We ran r2SCAN+rVV10 on the band of the umbrella of CH3 bonded to Si (2 modes per cell) at the reacting site after the step O-H* + SiMe3Cl → O-SiMe2Cl* + CH4 on α-cristobalite SiO2(101) with 4.9 single silanols per nm² (1.6 nm² cell) (remark: not checked against measurements; the product may have lower forms) and found that its out-of-plane IR intensity per cell is 11 km/mol.
We ran rev-vdW-DF2 on the band of the symmetric Si-H stretch of SiH3 bonded to Sn (one mode per cell) at the reacting site after the step SiH4(g) → SiH3* + H* (at the two atoms of one dimer (bare Si and bare Sn)) on clean Si(001)-2×1 (2.4 nm² cell) (remark: not checked against measurements; the product may have lower forms) and found that its out-of-plane IR intensity per cell is 6.7 km/mol.